Computed values

Compound & Space group & System & experiment & Method & Remark & Result \\
\hline
Zr2TiN2 & R-3m, #166 & - & - & r²SCAN & - & enthalpy of formation -1.5 eV atom⁻¹ \\
Cs5AsS4F2 & Amm2, #38 & - & - & r2SCAN+rVV10 & - & bulk modulus K 14 GPa \\
BaSiP2 & C2/c & - & - & HSE06 & - & theoretical band gap 1.4 eV \\
ordered CdTe0.5Se0.25S0.25 & I-42m, #121 & - & - & HSE06 & - & theoretical lowest direct bandgap 1.34 eV \\
Sr4Hf3O10 & I4/mmm & - & - & r²SCAN & - & bulk modulus K 153 GPa \\
Zn4Si2O7(OH)2 & Cm, #8 & - & - & r²SCAN & - & theoretical density 3.42 g/cm3; formation energy with respect to competing phases 18 meV per atom; crystal binding energy relative to isolated atoms 4.70 eV atom⁻¹ \\
Zr2Mn3Ni & P63/mmc & - & - & r²SCAN & - & theoretical density 6.96 g/cm3; formation energy with respect to competing phases 7 meV per atom; crystal binding energy relative to isolated atoms 4.53 eV atom⁻¹; total DOS at the Fermi energy 0.79 per eV per atom \\
Ti4Ir3 & P-1, #2 & - & - & r²SCAN & - & rigidity modulus 82.8 GPa; E-modulus 221 GPa \\
RuNbO4 & I41md, #109 & (310) slab & - & r²SCAN & - & surface energy σ 1.4 J/m² \\
TiGe & Pnma, #62 & (110) slab & - & PBEsol & - & WF 4.1 eV \\
PuNi3-type YIr3 & - & - & - & r²SCAN & - & enthalpy of formation -0.6 eV atom⁻¹ \\
half-Heusler ZrRhSb & - & (210) slab & - & r2SCAN+rVV10 & may be polar & surface energy σ 2.1 J/m² \\
Ba3Ta4O12 & P-6m2, #187 & - & - & r²SCAN & - & rigidity modulus 56 GPa; E-modulus 147 GPa \\
KNa(OH)2 & I4/mcm & - & - & HSE06 & - & theoretical band gap 5.4 eV \\
FeO & C2/c & - & FeO (cubic, Fm-3m): shear modulus = 46.8 GPa (single crystal, isotropic average, zero-pressure intercept of linear fit below 4.7 GPa, GHz ultrasonic interferometry) & r2SCAN+U & - & rigidity modulus 62 GPa; E-modulus 165 GPa \\
Ag2HgGeSe3S & Cm, #8 & - & - & HSE06 & - & theoretical band gap 0.8 eV \\
antifluorite K2Te & - & - & - & HSE06 & - & theoretical lowest direct bandgap 2.98 eV \\
Li7Ti5O12 & C2/m, #12 & - & - & r²SCAN & - & rigidity modulus 84 GPa; E-modulus 206 GPa \\
Al2Te2Se & Imm2, #44 & - & - & AFQMC on the volume (with the RPA's size correction) & - & bulk modulus from auxiliary-field quantum Monte Carlo 27.6 GPa; AFQMC atomic volume 29.64 Å3/atom; ΔV/V (AFQMC − DFT) -3.3 % \\
GaSiO3 & P-31m, #162 & - & - & r2SCAN+rVV10 & - & average volume per atom 11 Å3/atom \\
ThMoTe2O9 & C2/c, #15 & - & - & r²SCAN & - & theoretical density 6.19 g/cm3; formation energy with respect to competing phases -7 meV per atom; crystal binding energy relative to isolated atoms 5.34 eV atom⁻¹ \\
LaB4 & P4/mbm, #127 & - & - & r²SCAN & - & enthalpy of formation -0.6 eV atom⁻¹ \\
Ca2ZnN & Cmcm & - & - & PBEsol & - & average volume per atom 20 Å3/atom \\
ThCo2Sn2 & P4/nmm, #129 & (001) slab & - & r²SCAN & - & WF 4.3 eV \\